Computed values

HSE06 hybrid DFT run on Pd5Au7, (100) thin film, thickness ≈ 13 Å, indexed as {10-12} in the underlying hexagonal cell, Ni substituted for the outermost Au finished: work function = 4.9 eV
r²SCAN+SOC run on SrPtSb (11-20) surface [P-6m2, no. 187], film thickness 4.5 Å finished: work function = 3.8 eV
HISS run on NbAu2 (001) surface [I4/mmm, no. 139], film thickness 18.1 Å finished: work function = 4.3 eV
GGA-PBEsol run on AlB2-type ZrB2 (10-11) surface, film thickness 10.8 Å finished: work function = 4.2 eV; vs experiment: ZrB2 (P6/mmm): work function 3.74 eV (298 K)
r²SCAN+rVV10 run on LaPdPb (10-10) surface [P-62m, no. 189], film thickness 20.1 Å finished: work function = 3.0 eV
v2-sregTM run on Ti6O (010) surface [Cmmm, no. 65], film thickness 12.2 Å finished: work function = 3.6 eV
HISS run on Ta2Rh2In (101) surface [I4/mmm, no. 139], film thickness 9.3 Å finished: work function = 4.1 eV
r2SCAN meta-GGA run on Sr2LaAg6, (10-10) thin film, thickness ≈ 14 Å, indexed as {11-20} in the underlying hexagonal cell finished: work function = 3.2 eV
HSE06 hybrid DFT run on Mg5Y (101) surface [P4/mmm, no. 123], film thickness 6.7 Å finished: work function = 3.5 eV
GGA-PBEsol run on Ca3Mg4La [P4/mmm], (110) surface, 8.3 Å film finished: work function = 3.2 eV
GGA-PBEsol run on Sc3IrRh2Sn3 (10-10) surface [P-62m, no. 189], film thickness 6.4 Å finished: work function = 4.0 eV
HSEsol run on Hf2ZrNbN4 (100) surface [I-4m2, no. 119], film thickness 6.7 Å finished: work function = 2.1 eV
r2SCAN meta-GGA run on AgZnGa (11-20) surface [P3m1, no. 156], film thickness 8.8 Å finished: work function = 4.3 eV
rev-vdW-DF2 run on WB2 [R-3m], (10-11) surface, 12.3 Å film finished: work function = 4.9 eV
HSE06 hybrid DFT run on TiAuAl (11-20) surface [P-6m2, no. 187], film thickness 8.7 Å finished: work function = 4.6 eV
HSE06 hybrid DFT run on CoSn2, (100) film, about 13 Å thick, with Zr for the outermost Sn finished: work function = 3.0 eV
DFT-LDA run on Sr2Sb (100) surface [I4/mmm, no. 139], film thickness 9.9 Å finished: work function = 2.6 eV
HISS run on Ti3TaW4 (100) surface [Cmm2, no. 35], film thickness 7.9 Å finished: work function = 3.8 eV
GGA-PBEsol run on LaPtAuSi2 (100) surface [P4/nmm, no. 129], film thickness 8.6 Å finished: work function = 4.2 eV
r2SCAN meta-GGA run on ZrMo4, (100) thin film, parent-cubic {210} orientation, thickness of about 7 Å, with replacement of the outermost molybdenum by tungsten finished: work function = 4.5 eV
HSE12 run on SrBiAs [Cmcm], (001) surface, 10.8 Å film finished: work function = 3.7 eV
GGA-PBEsol run on KSrSb [P63/mmc], (10-10) surface, 15.0 Å film (remark: doubtful) finished: work function = 3.6 eV
GGA-PBEsol run on Ti5Ge (100) surface [Cmmm, no. 65], film thickness 7.8 Å finished: work function = 4.0 eV
GGA-PBEsol run on Fe6Co (101) surface [I4/mmm, no. 139], film thickness 8.3 Å finished: work function = 4.1 eV